Simulation summary

crystal  space group  system  functional  result
SrCaFe2O6  P4/mmm  -  SevenNet-l3i5 (machine-learned potential)  lowest zone-center optical phonon frequency (negative if imaginary) -62.25 cm-1
K4Li2AsP  Amm2  +1.5% biaxial strain in the (001) plane  optB88-vdW  cell volume per atom 30 Å³ per atom